Simulation summary

Formula	System	Functional	Remark	F binding energy, EF at the valence band top of GaN, reference interstitial F 4.9 Å into GaN, positive when bound [eV]
nitrogen dangling bond with three Ga neighbours plus an added F atom, near the interface of SiO2 grown on the polar faces of GaN	N-face GaN(000-1)/SiO2, interface no. 2, 1.0 Å on the GaN side	DFT-r2SCAN	one site in one model; the site was built around H, so may be tight; a lower structure may be missing; not checked against measurements	2.48